Within hybrid DFT (HSE06), orthorhombic Cu3VTe2Se2 (Cmm2) (temperature: 300) is found to have a lattice thermal conductivity in its best direction at 300 K by the Boltzmann equation in HSE06 of 4.62 W/(m K), a mean lattice thermal conductivity with one isotope of each element at 300 K by the Boltzmann equation in HSE06 of 4.57 W/(m K), a share of the heat-carrying phonons' scattering that is by four-phonon collisions at 300 K by the Boltzmann equation in HSE06 of 11.4 %, a free path beyond which half of the heat is carried at 300 K by the Boltzmann equation in HSE06 of 75.2 nm, a lattice thermal conductivity along a at 300 K by the Boltzmann equation in HSE06 of 4.62 W/(m K) and a lattice thermal conductivity along b at 300 K by the Boltzmann equation in HSE06 of 4.56 W/(m K).
YMgNi4 (F-43m) was studied in DFT (r2SCAN), where its ratio of the second-greatest to the greatest of the three principal plasma energies equals 1, its share of sunlight that a flat surface absorbs equals 37 %, its transmittance of daylight through a film 10 nm thick equals 31 %, its plasmonic quality −ε1/ε2 at 800 nm equals 0.316, its reflectance at 800 nm equals 67 % and its contrast of the reflectance between polarisations at 800 nm equals 0 points.
tetragonal Cu2MgGeTe4 (I-42m) was studied in DFT (r2SCAN), where its density equals 5.36 g/cm³, its energy above competing phases equals 28 meV/atom and its cohesive energy equals 3.14 eV/atom.
orthorhombic LuOs2Al10 (Cmcm) was studied in DFT (r2SCAN), where its density equals 6.59 g/cm³, its energy above competing phases equals -20 meV/atom, its cohesive energy equals 4.83 eV/atom and its states at Fermi level equals 0.26 per eV per atom.
triclinic NaGeTe2 (P-1) (temperature: 300) was studied in Boltzmann equation in PET-MAD, on a structure that the potential relaxed and DFT didn't, where its mean lattice thermal conductivity at 300 K by the Boltzmann equation in a learned potential equals 0.76 W/(m K), its lattice thermal conductivity in its best direction at 300 K by the Boltzmann equation in a learned potential equals 1.30 W/(m K), its lattice thermal conductivity in its worst direction at 300 K by the Boltzmann equation in a learned potential equals 0.46 W/(m K), its ratio of the best direction's lattice thermal conductivity to the worst's at 300 K by the Boltzmann equation in a learned potential equals 2.81, its mean lattice thermal conductivity with one isotope of each element at 300 K by the Boltzmann equation in a learned potential equals 0.77 W/(m K) and its mean width of the phonons, as a share of their frequency, at 300 K by the Boltzmann equation in a learned potential equals 3.47 %.
Within DFT (r2SCAN), Ti2TcAl (Fm-3m) is found to have a bulk modulus of 170 GPa.
monoclinic Pd5Se (C2/m) was studied in DFT (r2SCAN), where its mean ε2 of the transitions between bands from 800 to 2500 nm equals 45.8, its mean absorption of a small sphere in water from 700 to 1350 nm equals 4.1 μm² per μm³ and its mean absorption of a small sphere in water from 400 to 700 nm equals 16.5 μm² per μm³.
orthorhombic CaAu2 (Imma) was studied in the Boltzmann equation for a metal (on r2SCAN's electron-phonon coupling, with PBEsol's spin-orbit correction), where its mean free path of electrons at 300 K in r2SCAN, with any correction for spin-orbit coupling equals 12.0 nm, its phonon-limited resistivity at 300 K in r2SCAN, with any correction for spin-orbit coupling equals 13.86 μΩ cm, its resistivity at 300 K of a square wire 8 nm wide in r2SCAN, with any correction for spin-orbit coupling equals 22.3 μΩ cm, its Drude lifetime of the electrons at 300 K in r2SCAN, with any correction for spin-orbit coupling equals 13.2 fs, its ratio of the highest to the lowest resistivity by direction equals 1.90 and its phonon-limited resistivity at 300 K along the best direction equals 10.61 μΩ cm.
orthorhombic Cs2AgNbTe4 (Fddd) was studied in r2SCAN+rVV10, where its net moment equals 0.00 μB per atom.
tetragonal copper chromite (I4_1/amd) was studied in r2SCAN+U, where its mean linear thermal expansion at 300 K in the full quasi-harmonic approximation by r2SCAN+U equals 10.7 10⁻⁶/K and its share of the positive part of the expansion at 300 K that modes with a negative Grüneisen parameter cancel, by r2SCAN+U equals 0.00 %.
chalcopyrite CuAlS2 (I-42d) (temperature: 300, mass of: S, mass: 127.6) was studied in Boltzmann equation in r2SCAN+rVV10, with S's mass set to 127.6, where its share of the lattice thermal conductivity that is tunnelling between modes at 300 K by the Boltzmann equation in r2SCAN, with one element's mass changed equals 1.20 %, its share of the heat-carrying phonons' scattering that is by four-phonon collisions at 300 K by the Boltzmann equation in r2SCAN, with one element's mass changed equals 18.4 %, its free path beyond which half of the heat is carried at 300 K by the Boltzmann equation in r2SCAN, with one element's mass changed equals 133.1 nm, its lattice thermal conductivity along a at 300 K by the Boltzmann equation in r2SCAN, with one element's mass changed equals 9.79 W/(m K), its lattice thermal conductivity along b at 300 K by the Boltzmann equation in r2SCAN, with one element's mass changed equals 9.79 W/(m K) and its lattice thermal conductivity along c at 300 K by the Boltzmann equation in r2SCAN, with one element's mass changed equals 9.87 W/(m K).
Within DFT (r2SCAN), monoclinic Pr2C2Te (C2/c) is found to have a density of 6.22 g/cm³, an energy above competing phases of -63 meV/atom and a states at Fermi level of 0.24 per eV per atom.
Within Boltzmann equation in r2SCAN+U+rVV10, with Mo's mass set to 300, VMoO5 (P4/n) (temperature: 300, mass of: Mo, mass: 300.0) is found to have a mean width of the phonons, as a share of their frequency, at 300 K by the Boltzmann equation in r2SCAN+U, with one element's mass changed of 1.93 %, a share of the lattice thermal conductivity that is tunnelling between modes at 300 K by the Boltzmann equation in r2SCAN+U, with one element's mass changed of 5.67 %, a share of the heat-carrying phonons' scattering that is by four-phonon collisions at 300 K by the Boltzmann equation in r2SCAN+U, with one element's mass changed of 7.1 % and a free path beyond which half of the heat is carried at 300 K by the Boltzmann equation in r2SCAN+U, with one element's mass changed of 39.6 nm.
orthorhombic KAlSb4 (Pnma) (temperature: 300) was studied in DFT-PBEsol, where its lattice thermal conductivity in its best direction at 300 K by the Boltzmann equation in PBEsol equals 1.79 W/(m K), its mean lattice thermal conductivity with one isotope of each element at 300 K by the Boltzmann equation in PBEsol equals 0.90 W/(m K), its share of the heat-carrying phonons' scattering that is by four-phonon collisions at 300 K by the Boltzmann equation in PBEsol equals 17.5 %, its free path beyond which half of the heat is carried at 300 K by the Boltzmann equation in PBEsol equals 9.2 nm, its lattice thermal conductivity along a at 300 K by the Boltzmann equation in PBEsol equals 0.46 W/(m K) and its lattice thermal conductivity along b at 300 K by the Boltzmann equation in PBEsol equals 1.79 W/(m K).
orthorhombic Na2Au3Sn5 (Cmc2_1) was studied in DFT (r2SCAN), where its resistivity at 300 K equals 51.7 μΩ cm.
cubic Ta3Zn2N (P4_132) was studied in DFT (r2SCAN), where its net moment equals 0.00 μB per atom.